orthorhombic SnHf2O6 (space group Immm); rSCAN (remark: doubtful); hole conductivity effective mass (directional harmonic mean) 1.220 m_e
Ga4SeS3 (space group P3m1), +1.5% biaxial strain in the (0001) plane; DFT (LDA); hole conductivity effective mass (directional harmonic mean) 0.257 m_e
monoclinic Ti3ZrO8 (space group P2/m); GFN1-xTB (tight binding); hole conductivity effective mass (directional harmonic mean) 0.920 m_e
SrCaSn2O6 (space group Fm-3m), at 2.5 GPa; PBE+D3; hole conductivity effective mass (directional harmonic mean) 1.035 m_e
monoclinic SnK2GeCl6 (space group Pm), -0.75% biaxial strain parallel to (100); DFT-PBEsol (remark: doubtful); hole conductivity effective mass (directional harmonic mean) 0.789 m_e
CsRbSnF6 (space group P3m1); DFT-PBEsol (remark: doubtful); hole conductivity effective mass (directional harmonic mean) 8.206 m_e
rhombohedral Al2Mg3O6 (space group R3m), +1.6% biaxial strain parallel to (0001), zero out-of-plane strain; r2SCAN+D4 (remark: doubtful); hole conductivity effective mass (directional harmonic mean) 2.487 m_e
trigonal Al3As2Sb (space group P3m1); DFT-PBE; hole conductivity effective mass (directional harmonic mean) 0.233 m_e